Calculations on Li2PtAl intermetallic in F-43m with PBEsol (remark: doubtful: two programs disagree under PBEsol) yield a resistivity ρ at 300 K of 7.1 μΩ cm.
With PBEsol, we obtain for palladium iridium germanide (PdIrGe2) in Pmc2_1 a resistivity ρ at 300 K of 25.7 μΩ cm.
With PBEsol, we obtain for VTa2 intermetallic in P-3m1 a resistivity ρ at 300 K of 26.7 μΩ cm.
Calculations on hafnium niobium phosphide (HfNbP2) in R3m with PBEsol yield a resistivity ρ at 300 K of 37.9 μΩ cm.